Calculated properties

Compound  Symmetry  Case  Method  N(E_F) [states/(eV atom)]
Ni2Si  Pnma  free-standing 0.37 nm thick (010) film, 2 atomic layers  PBEsol on rescaled r2SCAN geometries  0.957
PtAl2  Fm-3m  free-standing (100) slab, 0.79 nm thick,, 5-layer slab, Al-terminated on both sides  PBEsol on rescaled r2SCAN geometries  0.399
Al3Sc  Pm-3m  randomly distributed substitutional Ga on Al sites, 5.8 defects per 100 lattice sites, i.e. 8% of the Al sublattice  r2SCAN on PBEsol geometries  0.31
Al  Fm-3m  randomly placed Mg atoms on Al sites, 25.0 per 100 lattice sites  r2SCAN on PBEsol geometries  0.38